Calculated properties

When a C atom (in C10H9Ru; bonded to H, 2 C and Ru; one of 7 alike) of the adsorbed product of the step RuCp2 → C10H9Ru* + H* (RuCp2 dissociates at a C-H bond of a ring) on adsorbate-free Ru (0001) facet (coverage 0.99 per nm²) is calculated with r²SCAN ΔSCF on r²SCAN+rVV10 geometries (remark: not checked against measurements; the product may have lower forms), the initial-state part of the C 1s shift (relative to C bonded to H, 2 C and Ru in gaseous RuCp2, after adding the adsorbate-free surface's work function) is 1.47 eV.
We ran r²SCAN ΔSCF on r²SCAN+rVV10 geometries on a C atom (bonded to 3 H and Ga, and to Ti of the surface) of intact adsorbed GaMe3 on TiN(100) (clean surface) (coverage 0.86 per nm²) (remark: not checked against measurements) and found that its initial-state part of the C 1s shift (relative to C bonded to 3 H and Ga in gaseous GaMe3, after adding the adsorbate-free surface's work function) is -0.13 eV.